Computed values

When orthorhombic CoSb₂ [Pnnm] is calculated with r2SCAN, the resistivity × MFP, worst axis is 56.1 ×10⁻¹⁶ Ω m².

We ran r2SCAN on orthorhombic HfMoSi [Pnma] and found that its resistivity × MFP, worst axis is 24.5 ×10⁻¹⁶ Ω m².

When rhombohedral Ca₃ScAl₈ [R3m] is calculated with r2SCAN, the resistivity × MFP, worst axis is 16.1 ×10⁻¹⁶ Ω m².

We ran r2SCAN on tetragonal Sc₆Ga₂CO [P4/mmm] and found that its resistivity × MFP, worst axis is 22.6 ×10⁻¹⁶ Ω m².

We ran r2SCAN+rVV10 on rhombohedral BaTi₄Te₈ [R-3m] and found that its resistivity × MFP, worst axis is 907 ×10⁻¹⁶ Ω m² and its spin polarization of the current is 32 %.

We ran r2SCAN on tetragonal FeRh₄Pt [P4/mmm] and found that its resistivity × MFP, worst axis is 12.7 ×10⁻¹⁶ Ω m².

We ran r2SCAN on monoclinic Sr₃Au₄Zn₂ [C2/m] and found that its resistivity × MFP, worst axis is 25.4 ×10⁻¹⁶ Ω m².

We ran r2SCAN+rVV10 on tetragonal Au₂InGeTe₄ [I-4] and found that its resistivity × MFP, worst axis is 84.9 ×10⁻¹⁶ Ω m².